When an O atom (bonded to 1 In and 2 Ga; 2.74 Å from the defect) at an O vacancy holding one H (charge -1; as H on metal; the missing O was bonded to 1 In and 3 Zn; nearest metals Zn at 2.0 Å, Zn at 2.2 Å, In at 2.2 Å, Zn at 2.4 Å and Zn at 3.2 Å) in amorphous InGaZnO_x (In/Ga/Zn molar ratio 2/1/3) is calculated with DFT-r2SCAN (remark: not checked against measurements; a learned potential made the glass; it may ionize in a larger cell; metals trap two of the electrons, and in HSE06 such forms are almost never as stable as charge +1; without the cell's charged background, about 0.2 eV higher per unit of positive charge; with the core hole its sign may differ), the O 1s binding energy shift without final-state effects, relative to the O average in the defect-free film is 0.42 eV and the O 1s binding energy shift in the initial-state approximation, relative to the same atom without the defect is 0.15 eV.

When Al3Sc (space group Pm-3m) (L12 structure, in compression along [111], other stresses relaxed) is calculated with DFT-r2SCAN (remark: past the first instability in r2SCAN), the true stress in compression at 14% strain is 36.0 GPa, the true stress in compression at 16% strain is 40.1 GPa, the true stress in compression at 18% strain is 43.2 GPa, the true stress in compression at 19% strain is 44.6 GPa, the true stress in compression at 20% strain is 44.2 GPa and the true stress in compression at 22% strain is 36.9 GPa.

When a C atom (in C8H19HfO3; bonded to O and 3 C; one of 2 alike) of the adsorbed product of the step O-Hf(OtBu)3* + H2O → O-Hf(OH)(OtBu)2* + tBuOH (earlier: Hf(OtBu)4 binds at O-H and loses OtBu as tBuOH) on OH-terminated m-HfO2(-111) (terminal OH: 2.3 nm⁻², bridging OH: 2.3 nm⁻²) (areal coverage of 0.76 per square nanometer) is calculated with PBEsol ΔSCF on r²SCAN+rVV10 geometries (remark: its lab check passed, but had no case like this; the product may have lower forms), the binding energy Eb of the carbon 1s level with respect to the vacuum level of the surface without adsorbates (calibrated to one measured line) is 292.00 eV.

When a single Sn adatom on the Si(111)–CH3 surface at full termination, one CH3 per top Si site (adsorption only, no surface reaction) is calculated with rev-vdW-DF2 (remark: the same calculation in r2SCAN+rVV10 missed its lab check; the program warned about an electronic state), the energy required to remove the adatom from the surface to vacuum as a free atom is 0.38 eV.

When SiH4 adsorbed on Ru/Si-terminated CsCl-type RuSi(110) precovered with 6.2 CO per nm² (supercell area of 0.97 nm²) is calculated with RPBE//rev-vdW-DF2 (remark: the same calculation in rev-vdW-DF2 missed its lab check on clean surfaces; it may split as it lands; an adsorbed state may be short-lived), the adsorption energy difference from the bare surface (positive if weaker) is 0.95 eV.

When the reaction HCOOH* → HCOO* + H* on Ru(0001) precovered with 1.3 dmbd per nm² (1.59 nm² cell, dmbd: 2,3-dimethylbutadiene) is calculated with harmonic transition-state theory on r²SCAN+rVV10//rev-vdW-DF2 (remark: the same calculation in rev-vdW-DF2 missed its lab check on clean surfaces' barriers), the log₁₀ of the forward rate constant kf (s⁻¹) at 200 °C is 12.5, the log₁₀ of the forward rate constant kf (s⁻¹) at 300 °C is 12.6, the log₁₀ of the forward rate constant kf (s⁻¹) at 400 °C is 12.7 and the log10 kb (s⁻¹ per site, unit coverages) at 300 °C is 1.1.

We ran RPBE ΔSCF on r²SCAN+rVV10 geometries on an N atom (in C2H6N; bonded to 2 C, and to 2 W of the surface; one of 2 alike) of the adsorbed product of the step Ti(NMe2)3* → Ti(NMe2)2* + NMe2* (earlier: Ti(NMe2)4 dissociates at its bond to NMe2) on bare W(110) (coverage 0.88 per nm²) (remark: not checked against measurements; the product may have lower forms) and found that its N 1s binding energy shift with respect to N bound to 2 C and one Ti in gas-phase TDMAT (work function of the adsorbate-free surface added) is 0.54 eV.

When the band of the antisymmetric C-H stretch of CH3 bonded to Si (4 modes per cell) at the reacting site after the step O-H* + SiMe3(OMe) → O-SiMe2(OMe)* + CH4 on amorphous SiO2 surface carrying 4.1 × 10¹⁴ OH/cm² (1.5 nm² surface cell) is calculated with DFT-PBEsol (remark: not checked against measurements; one small patch, and a learned potential made the glass; the product may have lower forms; rough, from few k-points), the integrated IR absorption intensity per cell, summed over both in-plane polarisations is 1500 km/mol.